{"compound": "Ca3PN (110) deposited on SnO2 (110), fit 2", "method": "r2SCAN+rVV10 with HSE06 band edges", "valence offset (film less substrate) [eV]": 3.08, "conduction offset (film less substrate) [eV]": 1.85}
{"compound": "ZrSe3 (001) deposited on Ba3W2O9 (11-23)", "method": "r2SCAN+rVV10 with HSE06 band edges", "valence offset (film less substrate) [eV]": 1.58, "conduction offset (film less substrate) [eV]": -2.40}